{"compound": "gas-phase reaction PtI4 → PtI3 + I", "method": "a collision-limit estimate on ωB97M(2)//PBE0-D3(BJ)", "remark": "not checked against measurements; the program warned about an electronic state; a species has a lower, rearranged form", "log10 of an upper bound on the high-pressure rate constant in s⁻¹ (200 °C)": 3.1, "log10 of an upper bound on the high-pressure rate constant in s⁻¹ (300 °C)": 5.5, "log10 of an upper bound on the high-pressure rate constant in s⁻¹ (400 °C)": 7.2}
{"compound": "gas-phase reaction [Ag(OEt)]2 → 2 Ag(OEt)", "method": "a collision-limit estimate on PBE0-D3(BJ)", "remark": "not checked against measurements", "log10 of an upper bound on the high-pressure rate constant in s⁻¹ (200 °C)": 1.0, "log10 of an upper bound on the high-pressure rate constant in s⁻¹ (300 °C)": 4.3, "log10 of an upper bound on the high-pressure rate constant in s⁻¹ (400 °C)": 6.6}
{"compound": "gas-phase reaction InBr3(NH3) → InBr3 + NH3", "method": "a collision-limit estimate on PBE0-D3(BJ)", "remark": "not checked against measurements", "log10 of an upper bound on the high-pressure rate constant in s⁻¹ (200 °C)": 4.8, "log10 of an upper bound on the high-pressure rate constant in s⁻¹ (300 °C)": 7.0, "log10 of an upper bound on the high-pressure rate constant in s⁻¹ (400 °C)": 8.5}
{"compound": "the gas-phase reaction SnEtCl3 → SnCl3 + Et", "method": "a collision-limit estimate on CCSD(T)//PBE0-D3(BJ)", "remark": "not checked against measurements", "log10 of an upper bound on the high-pressure rate constant in s⁻¹ (200 °C)": -11.2, "log10 of an upper bound on the high-pressure rate constant in s⁻¹ (300 °C)": -5.8, "log10 of an upper bound on the high-pressure rate constant in s⁻¹ (400 °C)": -2.0}
{"compound": "gas-phase reaction Cu(acac)(NMe3) → Cu(acac) + NMe3", "system": "acac: acetylacetonato", "method": "a collision-limit estimate on CCSD(T)//PBE0-D3(BJ)", "remark": "not checked against measurements", "log10 of an upper bound on the high-pressure rate constant in s⁻¹ (200 °C)": 2.6, "log10 of an upper bound on the high-pressure rate constant in s⁻¹ (300 °C)": 5.4, "log10 of an upper bound on the high-pressure rate constant in s⁻¹ (400 °C)": 7.3}
{"compound": "gas-phase reaction SiH3(NHtBu) → SiH3 + NHtBu", "method": "a collision-limit estimate on r2SCAN-D4//PBE0-D3(BJ)", "remark": "not checked against measurements", "log10 of an upper bound on the high-pressure rate constant in s⁻¹ (200 °C)": -22.0, "log10 of an upper bound on the high-pressure rate constant in s⁻¹ (300 °C)": -14.8, "log10 of an upper bound on the high-pressure rate constant in s⁻¹ (400 °C)": -9.8}
{"compound": "gas-phase reaction GeH2(NMe2)2 → GeH2(NMe2) + NMe2", "method": "a collision-limit estimate on CCSD(T)//PBE0-D3(BJ)", "remark": "not checked against measurements", "log10 of an upper bound on the high-pressure rate constant in s⁻¹ (200 °C)": -13.2, "log10 of an upper bound on the high-pressure rate constant in s⁻¹ (300 °C)": -7.4, "log10 of an upper bound on the high-pressure rate constant in s⁻¹ (400 °C)": -3.3}
{"compound": "gas-phase reaction Sc(SiH3)3 → Sc(SiH3)2 + SiH3", "method": "a collision-limit estimate on PBE0-D3(BJ)", "remark": "not checked against measurements", "log10 of an upper bound on the high-pressure rate constant in s⁻¹ (200 °C)": -6.2, "log10 of an upper bound on the high-pressure rate constant in s⁻¹ (300 °C)": -2.2, "log10 of an upper bound on the high-pressure rate constant in s⁻¹ (400 °C)": 0.6}